* monoclinic FeTaSe3 (P21/m): r2SCAN+rVV10 layer exfoliation energy 20.6 meV Å⁻²
* TaMoTe4 (Pmn21): optB86b-vdW layer exfoliation energy 26.9 meV Å⁻²
* tetradymite (Bi2Te2S) (R-3m): r2SCAN+rVV10 layer exfoliation energy 18.4 meV Å⁻²
* orthorhombic SiTe (Cmc21): r2SCAN+rVV10 layer exfoliation energy 19.3 meV Å⁻²
* SnP2S6 (R3): vdW-DF-cx layer exfoliation energy 18.8 meV Å⁻²